First-principles data

reaction Ru(C2H5)Cp(CO)2* → RuCp(CO)2* + C2H5* on Ru(10-15) precovered with 11.8 H per nm², 1.69 nm² cell by RPBE//rev-vdW-DF2 -> energy of the transition state relative to the gas-phase reactant 1.17 eV
non-crystalline InGaZnO4 formed by cooling at 270 kelvin per picosecond, Zn atom (bonded to 3 O; to 4 O without the defect; 2.15 Å from the defect) at an O vacancy with one H 3.6 Å away (charge -1; as H on metal; the missing O was bonded to 2 In and 1 Ga; the metals nearest to the vacant site are Zn at 1.5 Å, In at 1.9 Å, Zn at 2.1 Å, Zn at 2.6 Å and Ga at 3.0 Å) by LAK on r2SCAN geometries (remark: such values missed their lab check; a learned potential made the glass; metals trap two of the electrons, and in HSE06 such forms are almost never as stable as charge +1; includes a lasting rearrangement of the glass; the sign means little, as η is near 1) -> quadrupole coupling C_Q of ⁶⁷Zn 46.5 MHz
polar orthorhombic (Pca21) HfO2 with Ba on 3.12% of the cation sites and W on 3.12% of the cation sites, stress-free, one quasi-random Hf30BaWO64 cell by r2SCAN+rVV10 -> effective coordination number of Ba 6.9, mean bond length of Ba 2.481 Å, effective coordination number of Hf 6.6, mean bond length of Hf 2.130 Å, effective coordination number of W 6.2, mean bond length of W 1.973 Å
bare Pd(100) following chlorine adsorption, 13.2 × 10¹⁴ cm⁻² Cl added, 1.21 nm² cell by r2SCAN+rVV10 (remark: a rebuilt layer, which a real surface needn't reach; its electronic state is in doubt; r2SCAN+rVV10's magnetism here may be an artefact) -> number of broken back bonds in the cell 28